crystal; system; theory; remark; reverse barrier [eV]
near-interface O vacancy in Si₄O₅N₂/Si(001); 0.3 Å into the amorphous Si4O5N2 from interface 1, total charge 0, reaction: Si-Si + HF → Si-F + H-Si; HISS; "one path at one site in one model; not checked against measurements"; 3.09